First-principles data

Within r2SCAN meta-GGA, rhombohedral Sc₄Pt₂AgGa (space group R-3m) is found to have an average Sc Bader charge of 1.60 e, an average Pt Bader charge of -2.19 e, an average Ag Bader charge of -1.03 e and an average Ga Bader charge of -1.01 e.
pyrochlore Nd₂Tc₂O₇ was studied in r2SCAN meta-GGA (remark: 4f levels left out; 4f moments left out), where its hydrostatic pressure coefficient of the energy gap equals -6.3 meV/GPa, its computed slope of Eg versus the natural logarithm of volume equals 1.25 eV, its computed V(∂Eg^dir/∂V) equals 1.55 eV, its normalized volume derivative of the magnetic moment, (V/M)(dM/dV) equals 0.25 and its bulk modulus equals 197 GPa.
Within r2SCAN meta-GGA, Hf4Ni3Pt (space group Pmm2) is found to have a ΔEf of -0.7 eV per atom.
Within r²SCAN+rVV10, CdZnTeSe (space group I212121) is found to have a hole eff. mass (a direction) of 0.54 mₑ, a b-axis hole effective mass of 0.58 mₑ and a hole effective mass along c of 0.66 mₑ.
Within r²SCAN+rVV10 shifted to the HSE06 gap, orthorhombic Cd(NO₃)(OH)·H₂O (space group Pbca) is found to have a photon energy at which the direct absorption coefficient reaches 1 μm⁻¹ of 5.46 eV, a computed E_onset − Eg of 0.26 eV, a photon energy at which the direct absorption coefficient reaches 10 μm⁻¹ of 6.37 eV, a direct absorption coefficient at 589 nm of 0.00 per μm and an ideal solar cell efficiency for a 0.5 μm thick absorber with direct absorption only of 0.0 %.
orthorhombic MoCrAl₂B₂ (space group Amm2) was studied in r2SCAN meta-GGA, where its elastic constant C44 equals 180 GPa, its elastic constant C55 equals 205 GPa and its elastic constant C66 equals 171 GPa.
Within r2SCAN meta-GGA, orthorhombic RuRh₅Pt₆ (space group Immm) is found to have an absolute value of the spin moment μS at the Ru site (SOC included) of 0.96 Bohr magnetons.
monoclinic Rb₅H₃Cl₂ (space group C2/m) was studied in r²SCAN+rVV10 shifted to the HSE06 gap, where its n(0) equals 1.58, its ε∞ equals 2.49, its n at 589 nm equals 1.61, its long-wavelength refractive-index anisotropy equals 0.003, its birefringence at 589 nm equals 0.002 and its Abbe no. equals 26.
Within HSE06 hybrid DFT, tetragonal Y₄GeS₃ (space group I4/mmm) is found to have a computed band-gap energy of 0.0 eV.
Within HSE06 hybrid DFT, triclinic Rb₂KCeCl₈ (space group P-1) is found to have a computed band-gap energy of 2.3 eV.
orthorhombic TbRu₂CP (space group Cmcm) was studied in r2SCAN meta-GGA, where its EF-referenced center of mass of the occupied P 3p partial DOS equals -5.15 eV.
Within r²SCAN+rVV10, PaTl2Po3 (space group C2/m) is found to have a ΔEf of -0.5 eV per atom.
Within r2SCAN meta-GGA, tetragonal Hf₂PtZn (space group P4/mmm) is found to have a reflectance at a wavelength of 450 nm of 46 %, a reflectance at a wavelength of 550 nm of 56 %, a reflectance at a wavelength of 633 nm of 58 % and a reflectance at a wavelength of 650 nm of 58 %.
NiGeS3 (space group C2/m) was studied in r²SCAN+rVV10, where its principal EFG component Vzz at the Ni site equals -12.8 ×10²¹ V/m², its EFG asymmetry parameter η at the Ni site equals 0.05, its magnitude of e²qQ/h at the Ni site equals 50.3 MHz, its Ni NQR frequency ν_NQR (highest line) equals 25.1 MHz, its principal EFG component Vzz at the Ge site equals -0.45 ×10²¹ V/m² and its EFG asymmetry parameter η at the Ge site equals 0.20.
Within r2SCAN meta-GGA, tetragonal CaN₂ (space group I4/mmm) is found to have an interband ε2 at 3 eV of 1.3 and an interband ε2 at 5 eV of 1.7.
SrCaZnGa (space group Amm2) was studied in r2SCAN meta-GGA, where its unscreened Drude ħω_p equals 3.42 eV, its minimum principal-axis bare plasma energy ħω_p,min equals 2.16 eV, its energy of the lowest plasmon mode equals 10.63 eV, its −ε1/ε2 at 633 nm equals 0.79, its solar absorptivity of the opaque material equals 39 % and its visible light transmittance of a 10 nm film equals 44 %.